Computed values

At the harmonic transition-state theory on RPBE//rev-vdW-DF2 level, MoO(OH)* + H* -> MoO* + H2O* on Mo (110) (remark: the saddle is only one stage's, and another may be higher; DFT didn't follow the whole path) shows a log10(kf/s⁻¹) at 200 °C, per site at unit coverages of -6.2, a log10(kf/s⁻¹) at 300 °C, per site at unit coverages of -2.7, a log10(kf/s⁻¹) at 400 °C, per site at unit coverages of -0.2 and a log10 of the reverse reaction rate per site in s⁻¹ at unit coverages and 300 °C of 9.4. According to harmonic transition-state theory on rev-vdW-DF2, CH2CC(O)CHCCC* + O* -> CHCC(O)CHCCC* + OH* on Ir (211) (remark: this method missed its lab check on barriers; a much lower path may exist) has a log10(kf/s⁻¹) at 200 °C, per site at unit coverages of -9.1, a log10(kf/s⁻¹) at 300 °C, per site at unit coverages of -5.3, a log10(kf/s⁻¹) at 400 °C, per site at unit coverages of -2.7 and a log10 of the reverse reaction rate per site in s⁻¹ at unit coverages and 300 °C of -4.8. According to harmonic transition-state theory on r2SCAN+rVV10//rev-vdW-DF2, surface decomposition of SiBrN(CH3)2* to SiN(CH3)2* + Br* on the Si termination of tetragonal-phase MoSi2(112) (remark: the same calculation in rev-vdW-DF2 missed its lab check on barriers) has a log₁₀ of the forward rate constant kf (s⁻¹) at 200 °C of 8.6, a log₁₀ of the forward rate constant kf (s⁻¹) at 300 °C of 9.3, a log₁₀ of the forward rate constant kf (s⁻¹) at 400 °C of 9.7 and a log10 of the reverse reaction rate per site in s⁻¹ at unit coverages and 300 °C of 8.7. At the harmonic transition-state theory on rev-vdW-DF2 level, the reaction (Cp)* → cyclo[CCHCHCHCH]* + H* on Si-terminated CoSi2(111) precovered with 2.0 Co(Cp) per nm² (1.49 nm² cell) (remark: this method missed its lab check on clean surfaces' barriers) shows a log₁₀ of the forward rate constant kf (s⁻¹) at 200 °C of 9.2, a log₁₀ of the forward rate constant kf (s⁻¹) at 300 °C of 9.9, a log₁₀ of the forward rate constant kf (s⁻¹) at 400 °C of 10.3 and a log10 of the reverse reaction rate per site in s⁻¹ at unit coverages and 300 °C of 7.1. At the harmonic transition-state theory on optB88-vdW//rev-vdW-DF2 level, breakdown of CCCCC already adsorbed on rhodium (211) into CCCC* and adsorbed C (remark: the same calculation in rev-vdW-DF2 missed its lab check on barriers) shows a log₁₀ of the forward rate constant kf (s⁻¹) at 200 °C of 1.7, a log₁₀ of the forward rate constant kf (s⁻¹) at 300 °C of 3.8, a log₁₀ of the forward rate constant kf (s⁻¹) at 400 °C of 5.3 and a log10 of the reverse reaction rate per site in s⁻¹ at unit coverages and 300 °C of -4.4. According to harmonic transition-state theory on r2SCAN+rVV10//rev-vdW-DF2, scission of AlBrI2* into AlI2* and Br* on γ-TiAl(110) terminated by Al (remark: the same calculation in rev-vdW-DF2 missed its lab check on barriers; the slab's lower magnetic state isn't used) has a log₁₀ of the forward rate constant kf (s⁻¹) at 200 °C of 11.5, a log₁₀ of the forward rate constant kf (s⁻¹) at 300 °C of 11.7, a log₁₀ of the forward rate constant kf (s⁻¹) at 400 °C of 11.8, a log10 of the reverse reaction rate per site in s⁻¹ at unit coverages and 300 °C of 11.7 and a base-10 logarithm of the reactive sticking coefficient at 300 °C of 0.0. At the harmonic transition-state theory on r2SCAN+rVV10//rev-vdW-DF2 level, breakdown of CCHCHCCHC already adsorbed on ruthenium (10-11) into CHCCHCHC* and adsorbed C (remark: the same calculation in rev-vdW-DF2 missed its lab check on barriers; the barrier may be too low, as DFT didn't follow the whole path) shows a log₁₀ of the forward rate constant kf (s⁻¹) at 200 °C of -0.5, a log₁₀ of the forward rate constant kf (s⁻¹) at 300 °C of 2.0, a log₁₀ of the forward rate constant kf (s⁻¹) at 400 °C of 3.7 and a log10 of the reverse reaction rate per site in s⁻¹ at unit coverages and 300 °C of -0.1. According to harmonic transition-state theory on optB88-vdW//rev-vdW-DF2, the reaction AlH2(CH3)* → AlH(CH3)* + H* on Al-terminated Al3Ti(110) (remark: the same calculation in rev-vdW-DF2 missed its lab check on barriers) has a log₁₀ of the forward rate constant kf (s⁻¹) at 200 °C of 9.6, a log₁₀ of the forward rate constant kf (s⁻¹) at 300 °C of 10.3, a log₁₀ of the forward rate constant kf (s⁻¹) at 400 °C of 10.9, a log10 of the reverse reaction rate per site in s⁻¹ at unit coverages and 300 °C of 10.7 and a base-10 logarithm of the reactive sticking coefficient at 300 °C of 0.0. According to harmonic transition-state theory on optB88-vdW//rev-vdW-DF2, the reaction Ti(N(CH3)2)(NH3)* → Ti(N(CH3)2)(NH2)* + H* on N/Ti-terminated TiN(100) (remark: the same calculation in rev-vdW-DF2 missed its lab check on barriers; the barrier may be too low, as DFT didn't follow the whole path) has a log₁₀ of the forward rate constant kf (s⁻¹) at 200 °C of 10.0, a log₁₀ of the forward rate constant kf (s⁻¹) at 300 °C of 10.5, a log₁₀ of the forward rate constant kf (s⁻¹) at 400 °C of 10.9 and a log10 of the reverse reaction rate per site in s⁻¹ at unit coverages and 300 °C of 2.2. According to harmonic transition-state theory on r2SCAN+rVV10//rev-vdW-DF2, the reaction SiClN(CH3)2* → SiN(CH3)2* + Cl* on Si-terminated tetragonal WSi2(112) (remark: the same calculation in rev-vdW-DF2 missed its lab check on barriers) has a log₁₀ of the forward rate constant kf (s⁻¹) at 200 °C of 7.4, a log₁₀ of the forward rate constant kf (s⁻¹) at 300 °C of 8.3, a log₁₀ of the forward rate constant kf (s⁻¹) at 400 °C of 9.0 and a log10 of the reverse reaction rate per site in s⁻¹ at unit coverages and 300 °C of 6.7. According to harmonic transition-state theory on optB88-vdW//rev-vdW-DF2, the reaction SiI2CH2CHCH2* → CH2CHCH2* + SiI2* on Si-terminated IrSi(011) (axes b < a < c) (remark: the same calculation in rev-vdW-DF2 missed its lab check on barriers) has a log₁₀ of the forward rate constant kf (s⁻¹) at 200 °C of -0.2, a log₁₀ of the forward rate constant kf (s⁻¹) at 300 °C of 2.3, a log₁₀ of the forward rate constant kf (s⁻¹) at 400 °C of 4.0 and a log10 of the reverse reaction rate per site in s⁻¹ at unit coverages and 300 °C of -0.5. At the harmonic transition-state theory on rev-vdW-DF2 level, scission of SiClI2* into SiClI* and I* on the (100) face of the δ phase of Ni2Si terminated by Ni (axes b < a < c) (remark: this method missed its lab check on barriers; a bond is so stretched that an adsorbate may be little more than its pieces; the path may not begin at the reactant's pose; no saddle was found on the path) shows a log₁₀ of the forward rate constant kf (s⁻¹) at 200 °C of 12.3, a log₁₀ of the forward rate constant kf (s⁻¹) at 300 °C of 12.5 and a log₁₀ of the forward rate constant kf (s⁻¹) at 400 °C of 12.7. According to harmonic transition-state theory on r2SCAN+rVV10//rev-vdW-DF2, Ni/Si-terminated NiSi(111): SiI2OC(CH3)(CHC(CH3)(O))* -> acac* + SiI2* (acac: acetylacetonate) (remark: the same calculation in rev-vdW-DF2 missed its lab check on barriers) has a log₁₀ of the forward rate constant kf (s⁻¹) at 200 °C of 3.8, a log₁₀ of the forward rate constant kf (s⁻¹) at 300 °C of 5.6 and a log₁₀ of the forward rate constant kf (s⁻¹) at 400 °C of 6.8. At the harmonic transition-state theory on r2SCAN+rVV10//rev-vdW-DF2 level, the dissociation of adsorbed CH2CHCHN(CH2)CH2 into adsorbed CH2NCH2 and CH2CHCH on the Si-terminated NiSi2(111) surface (remark: the same calculation in rev-vdW-DF2 missed its lab check on barriers) shows a log₁₀ of the forward rate constant kf (s⁻¹) at 200 °C of -1.4, a log₁₀ of the forward rate constant kf (s⁻¹) at 300 °C of 1.3, a log₁₀ of the forward rate constant kf (s⁻¹) at 400 °C of 3.1 and a log10 of the reverse reaction rate per site in s⁻¹ at unit coverages and 300 °C of -1.2. At the harmonic transition-state theory on r2SCAN+rVV10//rev-vdW-DF2 level, the decomposition of Al(CH3)3* to Al(CH3)2* + CH3* on the (111) face of Al3Sc terminated by both aluminum and scandium and carrying 16.4 Al adatoms per square nanometer (1.16 nm² cell) (remark: the same calculation in rev-vdW-DF2 missed its lab check on clean surfaces' barriers; the surface itself rearranges; an adsorbed state may be short-lived; only an estimate, as no saddle converged) shows a log₁₀ of the forward rate constant kf (s⁻¹) at 200 °C of 12.2, a log₁₀ of the forward rate constant kf (s⁻¹) at 300 °C of 12.3 and a log₁₀ of the forward rate constant kf (s⁻¹) at 400 °C of 12.4. According to harmonic transition-state theory on RPBE//rev-vdW-DF2, CHNH2* → CHNH* + H* on Al/Co-terminated CoAl(110) has a log₁₀ of the forward rate constant kf (s⁻¹) at 200 °C of 6.0, a log₁₀ of the forward rate constant kf (s⁻¹) at 300 °C of 7.3, a log₁₀ of the forward rate constant kf (s⁻¹) at 400 °C of 8.3 and a log10 of the reverse reaction rate per site in s⁻¹ at unit coverages and 300 °C of -1.6. At the harmonic transition-state theory on RPBE//rev-vdW-DF2 level, the reaction AlCl3* → AlCl2* + Cl* on Al/Ni-terminated NiAl(110) precovered with 7.5 Cl per nm² (0.94 nm² cell) (remark: the layer rearranges into a higher form than its reference, and a lower one may exist; an adsorbed state may be short-lived; the barrier may be too high, as the path starts above the reactants' lowest state; the saddle has no imaginary mode on a rigid slab; may be too fast, as any rise to the separated fragments isn't counted; the reactant is unbound in this method, so this means little) shows a log₁₀ of the forward rate constant kf (s⁻¹) at 200 °C of 0.9, a log₁₀ of the forward rate constant kf (s⁻¹) at 300 °C of 2.9 and a log₁₀ of the forward rate constant kf (s⁻¹) at 400 °C of 4.3. At the harmonic transition-state theory on r2SCAN+rVV10//rev-vdW-DF2 level, the reaction COH* → CO* + H* on Si-terminated TaSi2(10-12) (remark: the same calculation in rev-vdW-DF2 missed its lab check on barriers) shows a log₁₀ of the forward rate constant kf (s⁻¹) at 200 °C of 8.9, a log₁₀ of the forward rate constant kf (s⁻¹) at 300 °C of 9.6, a log₁₀ of the forward rate constant kf (s⁻¹) at 400 °C of 10.0 and a log10 of the reverse reaction rate per site in s⁻¹ at unit coverages and 300 °C of 0.6. At the harmonic transition-state theory on r2SCAN+rVV10//rev-vdW-DF2 level, the reaction HCO* → CH* + O* on Si-terminated C49-TiSi2(021) (axes a < c < b) (remark: the same calculation in rev-vdW-DF2 missed its lab check on barriers) shows a log₁₀ of the forward rate constant kf (s⁻¹) at 200 °C of 9.4, a log₁₀ of the forward rate constant kf (s⁻¹) at 300 °C of 10.0, a log₁₀ of the forward rate constant kf (s⁻¹) at 400 °C of 10.4 and a log10 of the reverse reaction rate per site in s⁻¹ at unit coverages and 300 °C of -8.2. At the harmonic transition-state theory on r2SCAN+rVV10//rev-vdW-DF2 level, the reaction OH* → H* + O* on Co/Si-terminated CoSi(100) precovered with 15.4 Si per nm² (1.17 nm² cell) (remark: the same calculation in rev-vdW-DF2 missed its lab check on clean surfaces' barriers; the surface itself rearranges; the barrier may be too high, as the path starts above the reactants' lowest state; the slab's lower magnetic state isn't used) shows a log₁₀ of the forward rate constant kf (s⁻¹) at 200 °C of 2.9, a log₁₀ of the forward rate constant kf (s⁻¹) at 300 °C of 4.5 and a log₁₀ of the forward rate constant kf (s⁻¹) at 400 °C of 5.7. According to harmonic transition-state theory on optB88-vdW//rev-vdW-DF2, Mo(NH)F2_ads → MoF2_ads + NH_ads on Mo2N(001) (β phase, Mo/N surface termination) (remark: the same calculation in rev-vdW-DF2 missed its lab check on barriers) has a log₁₀ of the forward rate constant kf (s⁻¹) at 200 °C of 1.3, a log₁₀ of the forward rate constant kf (s⁻¹) at 300 °C of 3.5, a log₁₀ of the forward rate constant kf (s⁻¹) at 400 °C of 5.0 and a log10 of the reverse reaction rate per site in s⁻¹ at unit coverages and 300 °C of 4.2. At the harmonic transition-state theory on optB88-vdW//rev-vdW-DF2 level, the reaction C2H2* → CHC* + H* on W(110) (remark: the same calculation in rev-vdW-DF2 missed its lab check on barriers) shows a log₁₀ of the forward rate constant kf (s⁻¹) at 200 °C of 2.2, a log₁₀ of the forward rate constant kf (s⁻¹) at 300 °C of 4.2, a log₁₀ of the forward rate constant kf (s⁻¹) at 400 °C of 5.6, a log10 of the reverse reaction rate per site in s⁻¹ at unit coverages and 300 °C of 3.5 and a base-10 logarithm of the reactive sticking coefficient at 300 °C of 0.0.